Compound & System & Method & Remark & log10(uptake rate on bare Si / uptake rate on Si$_2$N$_2$O) at 600 °C (lower bound) & Upper limit on the base-10 logarithm of the ratio of precursor uptake rates on bare silicon versus Si$_2$N$_2$O at 600 °C \\
\hline
bare Si(100), with buckled dimers (p(2×2)) versus amorphous Si2N2O with 1.7 NH2, 3.4 OH and 3.4 NH per nm² & initial uptake of Ge2H6 with no inhibitor, 10 Pa precursor partial pressure & transition-state theory on r2SCAN+rVV10 (no better than guessing on published processes) & this method missed its lab check on sticking probabilities; first steps on ideal surfaces, not a film's selectivity; one patch of a glass that a learned potential made; the limits are for a further step that takes 1 s or no time; the slab has a lower form; this approach missed its lab check on selectivity; uptake on Si2N2O is rough & 10.4 & 11.7 \\